LAK on r²SCAN geometries gives an O atom (bonded to 2 In and 2 Zn at 1.87 to 2.22 Å) in amorphous InGaZnO4 (cooled at 270 K/ps) (defect-free, quenched sample 3) (remark: such values missed their lab check; a learned potential made the glass) a ¹⁷O quadrupole coupling C_Q (eQV_zz/h) of -1.67 MHz.